Simulation summary

compound & space group & method & remark & energy relative to the composition-weighted average of Na2O and K2O in their Fm-3m forms [meV atom⁻¹] \\
\hline
K5Na3O4 & P-43m & PET-OMAD-S (machine-learned potential) & doubtful: the cell and its end members may not have kept one structure & 57.79 \\
KNa3O2 & Pn-3m & DFT-HSE06 & doubtful: it includes the strain energy of another functional's geometry & 84.77 \\